DFT results

r²SCAN predicts that Rb$_{3}$K$_{2}$AgSb$_{2}$ (R$\bar{3}$m, No. 166) (remark: doubtful) has a hole conductivity effective mass (directional harmonic mean) of 1.052 m_0.
r2SCAN+D3(BJ) gives Ba$_{3}$SiO$_{5}$ (P$\bar{4}$3m, No. 215) (remark: doubtful) a hole conductivity effective mass (directional harmonic mean) of 1.024 m_0.
GGA-PBEsol predicts that MgHg$_{2}$Zn$_{2}$Se$_{5}$ (I$\bar{4}$m2, No. 119) has a hole conductivity effective mass (directional harmonic mean) of 0.116 m_0, a G$_{VRH}$ of 18.35 GPa, a VRH Young's modulus of 49.57 GPa, a c$_{11}$ of 86.09 GPa and a c$_{12}$ of 31.74 GPa.
GAM predicts that Hg$_{2}$AlGa$_{3}$Se$_{4}$Te$_{4}$ (C2, No. 5) has a hole conductivity effective mass (directional harmonic mean) of 0.252 m_0.
GGA-PBEsol predicts that CdSrCa$_{3}$O$_{5}$ (Cm, No. 8) (remark: doubtful) has a hole conductivity effective mass (directional harmonic mean) of 1.428 m_0.
r2SCAN+D3(BJ) gives TeSeO4 (Pmc21) a hole conductivity effective mass (directional harmonic mean) of 2.497 m_0 and a median optical excitation energy of 6.926 eV.
r²SCAN gives RbLiZnO$_{2}$ (C2/m, No. 12) a hole conductivity effective mass (directional harmonic mean) of 1.539 m_0.
r²SCAN gives In$_{2}$Al$_{3}$GaP$_{4}$As$_{2}$ (C2, No. 5) a hole conductivity effective mass (directional harmonic mean) of 0.264 m_0, a G$_{VRH}$ of 42.74 GPa, a VRH Young's modulus of 108.3 GPa, an energy of mixing ΔE$_{mix}$ (reference states: InAl$_{2}$P$_{2}$As and InGa$_{2}$P$_{2}$As, both in space group Imm2) of 3.571 meV atom⁻¹, a Hill-averaged Poisson ratio of 0.267 and a H$_{V}$ (empirical estimate) of 6.453 GPa.
GGA-PBEsol predicts that KGeO$_{6}$I (P312, No. 149) (remark: doubtful) has a hole conductivity effective mass (directional harmonic mean) of 5.255 m_0.
r2SCAN+D3(BJ)-ATM+SOC predicts that Sn$_{3}$S$_{5}$Se (P31m, No. 157) (remark: doubtful) has a hole conductivity effective mass (directional harmonic mean) of 3.627 m_0.
HSE06+D3(BJ) gives SiGeBi2Te6 (P31m) a hole conductivity effective mass (directional harmonic mean) of 0.248 m_0 and an energy of mixing ΔE$_{mix}$ (reference states: SiBiTe$_{3}$ and GeBiTe$_{3}$, both in space group P$\bar{3}$1m) of 0.640 meV atom⁻¹.
r²SCAN predicts that Na$_{2}$Li$_{2}$TaNb$_{3}$Te$_{8}$ (Cm, No. 8) has a hole conductivity effective mass (directional harmonic mean) of 0.836 m_0 and an energy of mixing ΔE$_{mix}$ (reference states: NaLiNb$_{2}$Te$_{4}$ and NaLiTa$_{2}$Te$_{4}$, both in space group P$\bar{3}$m1) of -0.680 meV atom⁻¹.
SCAN+rVV10 predicts that Cd3HgSSe3 (Amm2) has a hole conductivity effective mass (directional harmonic mean) of 0.135 m_0 and an energy of mixing ΔE$_{mix}$ (reference states: Cd$_{4}$SSe$_{3}$ and Hg$_{4}$SSe$_{3}$, both in space group Amm2) of 8.961 meV atom⁻¹.
TM predicts that HfZrN$_{2}$O (I4mm, No. 107) (remark: doubtful) has a hole conductivity effective mass (directional harmonic mean) of 0.599 m_0.
GGA-PBEsol gives InTaO3 (C2/m) (remark: doubtful) a hole conductivity effective mass (directional harmonic mean) of 1.652 m_0.
GGA-PBEsol gives LaSeO$_{3}$F (P2$_{1}$/m, No. 11) a hole conductivity effective mass (directional harmonic mean) of 1.974 m_0, a G$_{VRH}$ of 14.47 GPa, a VRH Young's modulus of 38.52 GPa, a Hill-averaged Poisson ratio of 0.331 and an aggregate compressional wave velocity V$_{P}$ of 3.729 km s⁻¹.
GGA-PBEsol gives LiBa$_{2}$AlS$_{4}$ (P2$_{1}$/m, No. 11) a hole conductivity effective mass (directional harmonic mean) of 0.696 m_0, a G$_{VRH}$ of 21.34 GPa, a VRH Young's modulus of 55.53 GPa, a Hill-averaged Poisson ratio of 0.301 and an aggregate compressional wave velocity V$_{P}$ of 4.463 km s⁻¹.
HSE06 predicts that Tl$_{2}$GeF$_{6}$ (Fm$\bar{3}$m, No. 225) (remark: doubtful) has a hole conductivity effective mass (directional harmonic mean) of 1.950 m_0.
r²SCAN gives Na3LaCl6 (R-3) a hole conductivity effective mass (directional harmonic mean) of 3.216 m_0.
GGA-PBEsol gives Sr$_{4}$AsPClBr (P2/m, No. 10) (remark: doubtful) a hole conductivity effective mass (directional harmonic mean) of 0.673 m_0.
rSCAN predicts that BaInAgSSe$_{2}$ (Cmcm, No. 63) has a hole conductivity effective mass (directional harmonic mean) of 0.876 m_0.
r²SCAN predicts that B$_{5}$P$_{2}$AsBiSb (P1, No. 1) has a hole conductivity effective mass (directional harmonic mean) of 0.324 m_0, a G$_{VRH}$ of 120.6 GPa, a VRH Young's modulus of 275.9 GPa, an energy of mixing ΔE$_{mix}$ (reference states: B$_{5}$P$_{2}$AsSb$_{2}$ and B$_{5}$P$_{2}$AsBi$_{2}$, both in space group P1) of 0.309 meV atom⁻¹, a Hill-averaged Poisson ratio of 0.144 and an aggregate compressional wave velocity V$_{P}$ of 7.017 km s⁻¹.
r2SCAN+D3(BJ)-ATM+SOC predicts that GaAl$_{2}$PSb$_{2}$ (Imm2, No. 44) has a hole conductivity effective mass (directional harmonic mean) of 0.185 m_0.
GGA-PBEsol gives Ga$_{2}$Al$_{8}$P$_{4}$Sb$_{5}$As (C2, No. 5) a hole conductivity effective mass (directional harmonic mean) of 0.200 m_0 and an energy of mixing ΔE$_{mix}$ (reference states: GaAl$_{4}$P$_{2}$As$_{3}$ and GaAl$_{4}$P$_{2}$Sb$_{3}$, both in space group Imm2) of 9.854 meV atom⁻¹.